Calculated properties

[rev-vdW-DF2 on r2SCAN+rVV10 geometries] amorphous Al3O3N, reaction Al-N + H2O → Al-OH + H-N of one molecule with one Al-N bond, at one 1.82 Å bond picked as typical, with the attacked Al bonded to 2 O and 2 N, and the leaving N to 4 Al at angles of 106°, 115° and 127° to the bond (remark: not checked against measurements; a learned potential made the glass; other bonds change too; the search is unsure in glasses with a metal): energy of the molecule beside the bond before it reacts (relative to the free gas and the empty glass) = 0.50 eV
[PBEsol ΔSCF on r2SCAN geometries] diamond cubic elemental silicon, substitutional Au dopant complexed with a substitutional Sn dopant, charge -1, atom: Si with 3 Si at 2.33 to 2.34 Å and 1 Au at 2.36 Å, 2.4 Å from the defect (remark: such values missed their lab check; one k-point can split like atoms by about 0.3 eV; the frozen core may make Si's shifts 10 to 20% too large): core-level Si 2p binding-energy shift (relative to the perfect crystal) = -0.85 eV
[PBEsol] Ni-doped monoclinic HfO₂ (P21/c) with Ni on 3.12% of cation sites and charge-compensating vacancies on 1.56% of O sites, no applied stress, one SQS realization with cell contents Hf₃₁NiO₆₃: mean static permittivity (at fixed strain) = 19.7, lowest principal static permittivity (at fixed strain) = 15.1, middle principal static permittivity (at fixed strain) = 20.3, highest principal static permittivity (at fixed strain) = 23.7
[RPBE on rev-vdW-DF2 geometries] single Na atom on free-standing monolayer 1H-TaS₂ with a single Ta vacancy (remark: not checked against measurements): barrier to pass through the sheet from where it lands = 0.82 eV